First-principles data

With harmonic free energies on RPBE//rev-vdW-DF2, we obtain for NH₃ adsorbed on Al-terminated γ-TiAl(110) (simulation cell of 1.37 nm² in the surface plane) (remark: not checked against measurements; rough, and ignores reactions) an equilibrium coverage (200 °C, under 10 Pa of NH3) of 0.0 per nm², an equilibrium coverage (300 °C, under 10 Pa of NH3) of 0.0 per nm² and an equilibrium coverage (400 °C, under 10 Pa of NH3) of 0.0 per nm². With rev-vdW-DF2//r2SCAN+rVV10, we obtain for the reaction Ru(tmm)(CO)3 → Ru(tmm)(CO)2* + CO (Ru(tmm)(CO)3 = tricarbonyl(trimethylenemethane)ruthenium) at a full inhibitor layer of butanoic acid (bound by nPrCOOH + OH* → C4H7O2* + H2O; 0.7 per nm²) on methylated amorphous SiO₂ with 2.8 Si-CH₃/nm² and 1.4 OH/nm² (model of SiOCH) (lateral cell area: 1.45 nm²) (remark: not checked against measurements; an unconfirmed saddle; one patch of a glass that a learned potential made; the slab may have a lower form) a transition-state energy (relative to the separated reactants) of 1.26 eV, an activation barrier (from the adsorbed state) of 1.74 eV and a shift of the transition-state energy by the inhibitor (inhibited less uninhibited surface, each at its best site) of 0.05 eV. With r2SCAN on r2SCAN+rVV10 geometries, we obtain for a Cl atom (bonded to 3 Ir of the surface; one of 2 alike) of the adsorbed product of the step TiCl3* → TiCl2* + Cl* (earlier: TiCl4 dissociates at its bond to Cl) on bare Ir(111) (coverage 0.98 per nm²) (remark: the product may have lower forms) a Bader charge of Cl (ground state) of -0.35 e, a Bader charge of Cl (with the core hole, counting its charge) of 0.02 e and an adsorbate's gain of Bader electrons with the core hole (which overstates the charge transfer) of 0.69. With r2SCAN + transition-state theory with a kT/h prefactor, we obtain for regular Si-O bond near the a-HfO₂/a-SiO₂ interface (1.3 Å into the amorphous SiO2 from interface 1, total charge 0, reaction: Si-O + H2O → Si-OH + H-O) (remark: one path at one site in one model; not checked against measurements) a log10 of the zero-point-corrected forward rate per second (at 125 °C) of -31.5, a log10 of the zero-point-corrected forward rate per second (at 400 °C) of -13.2, a log10 of the zero-point-corrected reverse rate per second (at 125 °C) of 0.9 and a log10 of the zero-point-corrected reverse rate per second (at 400 °C) of 6.0. With HSE, we obtain for interstitial Fe neighboring substitutional Ga in Si (elemental silicon) (charge +1, spin 2, about Cs symmetry, nucleus: Fe with 1 Ga at 2.43 Å and 9 Si at 2.46 to 2.89 Å, part of the defect and with the most spin) (remark: transition-metal guests' couplings missed their lab check; the orbital term is left out, and may be large) an isotropic ⁵⁷Fe hyperfine coupling a of -12.7 MHz and an axial ⁵⁷Fe hyperfine coupling b (A∥ = a + 2b) of -3.33 MHz. Calculations on an N atom (bonded to N, and to Ni of the surface) of intact adsorbed N2 on clean (010) face of orthorhombic NiSi (Pnma, shortest axis b) (adsorption density 0.89 nm⁻²) with RPBE ΔSCF on r2SCAN+rVV10 geometries (remark: not checked against measurements; the thin slab distorts; the surface is metastable, as it has a lower form) yield a core-level N 1s binding-energy shift (relative to N bonded to N in gaseous N2, after adding the adsorbate-free surface's work function) of -4.69 eV. Calculations on interstitial O neighboring substitutional N on the C site in 4H-carborundum (space group P6₃mc, #186) (lowest formation energy configuration for each q) with DD-r2SCAN (remark: not checked against measurements) yield a relaxation volume (charge +1, Fermi level at the valence band top) of 6.8 Å³, a relaxation volume (charge +1, Fermi level at the conduction band bottom) of 7.3 Å³, a slope of the formation energy with tensile biaxial strain in the (001) plane (charge +1, Fermi level at the valence band top) of -328 meV/%, a slope of the formation energy with tensile strain under uniaxial stress along [100] (charge +1, Fermi level at the valence band top, minimum over orientations) of -204 meV/% and a slope of the formation energy with tensile strain under uniaxial stress along [100] (charge +1, Fermi level at the valence band top, maximum over orientations) of 16 meV/%. With ωB97M-V//r2SCAN+rVV10, we obtain for the ligand transfer F* + Si(CH3)4 → CH3* + SiF(CH3)3, which hands CH3 to a top Al atom (originally bonded to 4 F and 2 O) on amorphous AlOF (1.39 nm² cell) (remark: r2SCAN+rVV10 missed its lab check on barriers; one site of one small amorphous model; the starting site has a lower form) an activation barrier (from the adsorbed state) of 1.98 eV, a transition-state energy (relative to the separated reactants) of 1.36 eV, a reverse barrier (from the adsorbed products) of 1.05 eV and an overall barrier (largest rise from any state to a later one, desorption included) of 1.98 eV. Calculations on the electron-induced heterolytic cleavage CFBr₂ → CFBr⁺ + Br⁻ in the gas phase with r2SCAN-D4//ωB97X-D3(BJ) (remark: not checked against measurements) yield a thermochemical threshold energy at 0 K of 8.46 eV. With ωB97X-D3(BJ), we obtain for gaseous IrF5⁺ (quartet, cation of: iridium pentafluoride) a Hirshfeld charge on the Ir atom of 1.11 e, a least positive Hirshfeld charge on one F atom of -0.04 e, a most positive Hirshfeld charge on one F atom of 0.04 e, a Hirshfeld spin population on the Ir atom of 1.72, a lowest Hirshfeld spin population on one F atom of 0.16 and a highest Hirshfeld spin population on one F atom of 0.28. Calculations on a surface Ga atom (bonded to 3 O, and to N of the adsorbate; 1.9 Å below the adsorbate-free surface's top heavy atom) beside reacted Ti(NMe2)4 (split into C6H18N3Ti (on O and Zn) and C2H6N (on Ga)) on bare a-InGaZnO₄ (adsorption density 0.86 nm⁻²) with PBEsol ΔSCF on r2SCAN+rVV10 geometries (remark: its lab check passed, but had no case like this; one small patch, and a learned potential made the glass; its calibration, in a metal, may not carry over; other products may be lower) yield a core-level Ga 2p3/2 binding energy (from the vacuum level of the adsorbate-free surface, calibrated to one measured line) of 1122.54 eV. Calculations on wurtzite GaN co-doped with Ca (8.33% of cation sites) and Ti (8.33% of cation sites) ((0001) epitaxial film, -2% biaxial strain, alloy modeled by one Ga₄₀Ca₄Ti₄N₄₈ SQS) with r²SCAN (remark: the same calculation in HSE06 missed its lab check) yield a computed band gap (counting any defect levels) of 2.01 eV. With r2SCAN ΔSCF on r2SCAN+rVV10 geometries, we obtain for a C atom (bonded to 3 H and C) of intact adsorbed BuSH on am-HfO₂ with a surface OH concentration of 6.7 per nm² (adsorption density 0.84 nm⁻²) (remark: not checked against measurements; one small patch, and a learned potential made the glass) a core-level C 1s binding-energy shift (relative to C bonded to 3 H and C in gaseous BuSH) of -0.99 eV, an initial-state part of the C 1s shift (relative to C bonded to 3 H and C in gaseous BuSH) of -0.05 eV and a final-state (screening) part of the C 1s shift (relative to C bonded to 3 H and C in gaseous BuSH) of -0.94 eV. With rev-vdW-DF2 with HSE06 band edges, we obtain for substitutional Se on the O site in orthorhombic ZrO₂ (zirconium(IV) oxide) (space group Pca2₁, #29) (Wyckoff 4a site with 3 Zr + 1 O neighbours, mean distance 2.23 Å, chemical potentials set to the elemental phases) (remark: not checked against measurements) a formation energy with Fermi level in mid gap of 6.37 eV and a most stable charge with Fermi level in mid gap of 0.00 e. With r²SCAN, we obtain for an additional H atom in a-Ti₄₂Si₈N₅₀ (zero-point energy omitted, average of the model structures) (remark: not checked against measurements; for H in metallic glasses such barriers are mostly above the measured ones; a learned potential made the glass) an activation energy of permeation (per atom, from H2 gas) of 1.21 eV. Calculations on free-standing wz-GaN(0001) (bulk space group P6_3mc, thickness of 10 cation layers) (2×2 lateral cell of 35 Å², positive face decorated with OH⁻ and negative face with H⁺, 3 per face per cell) with r2SCAN+rVV10 (remark: not checked against measurements; sensitive to the arrangement of H; the k-mesh can miss a band edge) yield an electron affinity (from the bulk band edge, polarization's positive face) of 4.88 eV and an electron affinity (from the bulk band edge, polarization's negative face) of 1.81 eV. Calculations on a Ga atom (with a share of the trapped electrons; neighbours O at 1.84, 1.91 and 1.97 Å; nearest metal In at 2.55 Å; 2.6 Å from the defect) at an O vacancy holding one H (charge -1; as H on metal; the missing O was bonded to 1 In, 1 Ga and 1 Zn; nearest metals In at 2.0 Å, Zn at 2.1 Å, Ga at 2.6 Å, Ga at 3.2 Å and Zn at 3.5 Å) in a-InGaZnO (In:Ga:Zn = 1:2:1) with LAK ΔSCF on r2SCAN geometries (remark: not checked against measurements; a learned potential made the glass; metals trap two of the electrons, and in HSE06 such forms are almost never as stable as charge +1; includes a lasting rearrangement of the glass; without the cell's charged background, about 0.2 eV higher per unit of positive charge) yield a core-level Ga 2p binding-energy shift (relative to its element's mean in the defect-free film) of -0.51 eV. Calculations on a Ga atom (neighbours O at 1.85, 1.87 and 1.91 Å; H at 1.85 Å; nearest metal Ga at 2.72 Å; 1.8 Å from the defect) at an O vacancy holding one H (charge 0; as H on metal; the missing O was bonded to 1 Ga and 3 Zn; nearest metals Ga at 1.8 Å, Zn at 1.9 Å, Zn at 2.4 Å, Zn at 2.7 Å and Ga at 2.9 Å) in a-InGaZnO (In:Ga:Zn = 1:3:6) with HSE06 on r2SCAN geometries (remark: a learned potential made the glass; it may ionize in a larger cell; this form is never the stable one in HSE06) yield a net s spin on the atom (in its PAW sphere) of 0.056 electrons, a net p spin on the atom (in its PAW sphere) of 0.044 electrons and a net d spin on the atom (in its PAW sphere) of 0.011 electrons. With r²SCAN, we obtain for orthorhombic Cd₂PtBa (space group Cmcm, #63) (structure optimized with r2SCAN, axes chosen so that b > c > a) a product ρλ of resistivity and mean free path (constant mean free path, along a) of 15.3 ×10⁻¹⁶ Ω m², a product ρλ of resistivity and mean free path (constant mean free path, along b) of 30.5 ×10⁻¹⁶ Ω m², a product ρλ of resistivity and mean free path (constant mean free path, along c) of 18.7 ×10⁻¹⁶ Ω m² and a product ρλ of resistivity and mean free path (constant mean free path, from the conductivity's mean over directions) of 19.7 ×10⁻¹⁶ Ω m². Calculations on the reaction SiH2* → SiH* + H* (decomposition of an adsorbed fragment; the group's H moves to a surface Si atom that is bonded to its site) bridging neighbouring atoms of two dimers in one row (Si and Si) on otherwise clean Si(001)-2×1 with one P atom occupying the closest equivalent top site that is not bonded to the site (2.36 nm² slab cell) with r2SCAN+rVV10 (remark: not checked against measurements; a structure isn't fully relaxed) yield a reaction energy of 0.10 eV. Calculations on monoclinic (P21/c) Hf0.5Zr0.5O2 with Ca on 6.25% of the cation sites and compensating vacancies on 3.12% of the O sites (clamped to the polar phase's (001) plane at -2% biaxial strain, in its own lowest orientation, one quasi-random Hf15Zr15Ca2O62 cell) with r²SCAN (remark: not checked against measurements) yield a shortest edge of the pseudocubic cell of 4.955 Å, a middle edge of the pseudocubic cell of 5.167 Å and a longest edge of the pseudocubic cell of 5.397 Å. Calculations on Te on O's site in beta-Ga2O3 (space group C2/m) (on the O site with 3 Ga neighbours at a mean 1.91 Å, net spin 1 μB at charge +1 and 0 μB at charge 0) with r²SCAN (remark: one charge is never the lowest (negative U); such values missed their lab check) yield an emission width at 0 K (electron capture at charge +1) of 0.45 eV. Calculations on the reaction As-As + H2O → As-OH + H-As of one molecule with one As-As bond in amorphous As2Se3 (at one 2.52 Å bond picked for a low transition state, with the attacked As bonded to 2 Se and 1 As, and the leaving As to 2 Se and 1 As at angles of 86° and 96° to the bond) with transition-state theory on r2SCAN+rVV10 (remark: not checked against measurements; a learned potential made the glass; other bonds change too; may be several orders of magnitude too high; the highest of 2 saddles; includes a lasting rearrangement of the glass; no tunnelling or back reaction) yield a log10 of the rate per bond in s⁻¹ (in equilibrium with the gas at 1 bar, 25 °C) of -13.9. With B2GP-PLYP-D3(BJ)//ωB97X-D3(BJ), we obtain for bond scission in a free TaO(NH₂) molecule to form TaO and NH₂ (remark: not checked against measurements) a bond dissociation energy at 0 K of 3.99 eV. Calculations on Co⁺ production in the gas phase through e⁻ + CoO → Co⁺ + O + 2e⁻ with CCSD(T)//ωB97X-D3(BJ) (remark: not checked against measurements; a large triples correction) yield a thermochemical threshold energy at 0 K of 11.89 eV. With HSE06 on r2SCAN+rVV10 geometries, we obtain for the polar Pca2₁ phase of Hf₀.₅Zr₀.₅O₂ with 6.25 cat.% Y and compensating vacancies on 1.56% of O sites ((001)-oriented film at -3% epitaxial strain, biaxial, one Hf₁₅Zr₁₅Y₂O₆₃ special quasirandom structure, uniform switching through the Pbcm phase, oxygen ions passing through the cation planes) a computed band gap (at the transition state) of 4.75 eV. With r²SCAN, we obtain for an O atom (bonded to 1 In, 1 Ga and 1 Zn; 3.25 Å from the defect) at an O vacancy holding two H (charge 0; as two H on metals; the missing O was bonded to 3 In; nearest metals In at 2.0 Å, In at 2.4 Å, In at 2.5 Å, In at 2.6 Å and In at 3.1 Å) in a-InGaZnO (In:Ga:Zn = 5:1:6) (remark: not checked against measurements; a learned potential made the glass; includes a lasting rearrangement of the glass; with the core hole its sign may differ) an initial-state O 1s binding-energy shift (relative to its element's mean in the defect-free film) of -0.34 eV and an initial-state O 1s binding-energy shift (relative to the same atom without the defect) of -0.18 eV. With ωB97M-V//ωB97X-D3(BJ), we obtain for the gas-phase dissociation ZrCpF3⁺ → ZrCpF2 + F⁺ (remark: not checked against measurements) a dissociation energy at 0 K of 14.63 eV. With optB88-vdW//r2SCAN+rVV10, we obtain for the reaction HfCp(NMe2)3 → C11H22HfN3* + H* (by C-H scission; HfCp(NMe2)3 = (cyclopentadienyl)tris(dimethylamido)hafnium) at a full inhibitor layer of pyrrole (bound by pyrrole → C4H4N* + ½ H2; 4.0 per nm²), less one molecule per cell, on clean (111) surface of copper (lateral cell area: 1.48 nm²) (remark: not checked against measurements; a product has no bond to the surface, and might desorb) a reaction energy (from the separated reactants to the adsorbed products) of -0.86 eV. Calculations on the reaction NH3(g) → N(surface) + 3/2 H2(g) on N-covered Ge(100) at 12.5 N atoms/nm², starting from the clean p(2×2) buckled-dimer surface (lateral cell area of 1.28 nm²) with RPBE//r2SCAN+rVV10 (remark: r2SCAN+rVV10 missed its lab check on metals; a rebuilt layer, which a real surface needn't reach) yield a mean reaction energy (from zero up to this coverage) of 1.27 eV. With PBE0-D3(BJ), we obtain for the gas-phase reaction Ti(NiPr2)4 → Ti(NHiPr)(NiPr2)3 + propene (remark: not checked against measurements) a reaction enthalpy at 298 K of 16.2 kJ/mol and a reaction entropy at 298 K and 1 bar of 225 J/(mol K). With r2SCAN + Boltzmann transport with a constant mean free path, we obtain for tetragonal Cu₆TlS₄ (space group I4/mmm, #139) (DFT-r2SCAN optimised crystal structure) (remark: this method missed its lab check; so anisotropic that a polycrystal's value can lie far from the mean) an ordinary weak-field Hall coefficient at 295 K (negative if electron-like) (field along a) of 6.18 ×10⁻¹⁰ m³/C, an ordinary weak-field Hall coefficient at 295 K (negative if electron-like) (field along c) of 9.94 ×10⁻¹⁰ m³/C and an ordinary weak-field Hall coefficient at 295 K (negative if electron-like) (averaged over directions) of 7.43 ×10⁻¹⁰ m³/C.